Simulation summary

[DFT (r2SCAN)] ScMgZr6 [Amm2]: average Bader volume of Sc = 14.5 Å3, average Bader volume of Mg = 7.7 Å3, average Bader volume of Zr = 27.4 Å3
[DFT (r2SCAN)] B4 Ce1 Co4 [P4₂/nmc]: average Bader volume of Ce = 15.9 Å3, average Bader volume of Co = 10.1 Å3, average Bader volume of B = 8.2 Å3
[r²SCAN+U+rVV10] C3H7MnNO6 [Pna21]: average Bader volume of N = 14.9 Å3, average Bader volume of H = 4.2 Å3, average Bader volume of Mn = 10.1 Å3, average Bader volume of C = 6.0 Å3, average Bader volume of O = 15.7 Å3
[DFT (r2SCAN)] YMgFe [C2/m]: average Bader volume of Y = 20.1 Å3, average Bader volume of Mg = 17.8 Å3, average Bader volume of Fe = 29.2 Å3
[DFT (r2SCAN)] Pd8InBi2 [Immm]: average Bader volume of Pd = 17.3 Å3, average Bader volume of In = 14.7 Å3, average Bader volume of Bi = 21.0 Å3
[r²SCAN+U] BaSrCrO4 [P21/m]: average Bader volume of Ba = 25.2 Å3, average Bader volume of Sr = 16.9 Å3, average Bader volume of Cr = 8.1 Å3, average Bader volume of O = 17.1 Å3
[r²SCAN+U+rVV10] Br7 Cl1 V3 [P3m1]: average Bader volume of V = 10.7 Å3, average Bader volume of Br = 32.4 Å3, average Bader volume of Cl = 26.7 Å3
[DFT (r2SCAN)] Co1 Nb2 Ni1 V2 [Amm2]: average Bader volume of Nb = 15.6 Å3, average Bader volume of V = 11.8 Å3, average Bader volume of Co = 14.7 Å3, average Bader volume of Ni = 13.7 Å3
[DFT (r2SCAN)] Al5 Mn1 Zr1 [P4/mmm]: average Bader volume of Zr = 16.1 Å3, average Bader volume of Mn = 25.6 Å3, average Bader volume of Al = 15.1 Å3
[DFT (r2SCAN)] Ag4 F5 Na1 [I4/m]: average Bader volume of Na = 7.6 Å3, average Bader volume of Ag = 16.8 Å3, average Bader volume of F = 12.5 Å3
[r²SCAN+rVV10] C₃₆H₂₆Br₂N₂O₈ [P1̄]: average Bader volume of C = 9.9 Å3, average Bader volume of H = 5.4 Å3, average Bader volume of O = 17.4 Å3, average Bader volume of N = 13.8 Å3, average Bader volume of Br = 32.7 Å3
[DFT (r2SCAN)] C4 N1 Zr5 [Immm]: average Bader volume of Zr = 11.5 Å3, average Bader volume of C = 14.5 Å3, average Bader volume of N = 13.4 Å3